Calculated properties

ScVO3 (space group Pnma)
functional: r2SCAN+U
Néel point: 83 K
mean-field ordering temperature: 131 K
Weiss constant θ: 123 K
magnon bandwidth W: 55 meV
maximum magnon velocity: 2.8 km s⁻¹
minimum magnon velocity v_min: 0.64 km s⁻¹

monoclinic NiTaCsS₃ (space group P2₁/m, no. 11)
functional: r²SCAN
real relative permittivity (n² − k²) at 633 nm: 7.4
imaginary part of the dielectric function at 633 nm: 4.9